At the r2SCAN meta-GGA level, SrCa2B12O21 in Pm shows a magnetic moment of 0.00 μ_B/atom. At the r2SCAN meta-GGA level, YNb3O6 in P6322 shows a shear modulus μ of 104 GPa and a modulus of elasticity of 261 GPa. According to r2SCAN meta-GGA, the (10-11) face of In2MoO6 in P321 has an E_surf of 0.93 J m⁻². According to r2SCAN+rVV10, NaSbTe2 in C2/c has a formation enthalpy of -0.53 eV atom⁻¹.